Computed values

r2SCAN+rVV10 predicts that C5H7I3N2 [P-1] has a VB1–VB2 splitting of 0.18 eV. DFT (r2SCAN) gives bixbyite-type terbium(III) oxide a VB1–VB2 splitting of 0.00 eV.